At the HISS level, the point defect Hf<sub>Nb</sub><sup>0</sup> in HfNb<sub>2</sub>B<sub>4</sub> (Immm) (35-atom cell) shows a density of states N(E) averaged over approximately E<sub>F</sub> ± 0.4 eV of 0.132 states/eV per atom.
According to HSE06 hybrid DFT, Cu<sub>8</sub>In<sub>3</sub>Sn (Cm) has a density of states N(E) averaged over approximately E<sub>F</sub> ± 0.4 eV of 0.161 states/eV per atom.
According to HSE06 hybrid DFT, Mg3ZrTa2Zn3Sn3 (P-1) has an E<sub>form</sub> of 0.0 eV/atom.
According to PET-OMat-S (machine-learned potential), the point defect Mn<sub>V</sub><sup>0</sup> in Ti<sub>3</sub>VMn<sub>4</sub> (P4/mmm) (32-atom cell, from the pure elements) has a defect formation energy of 0.6 eV.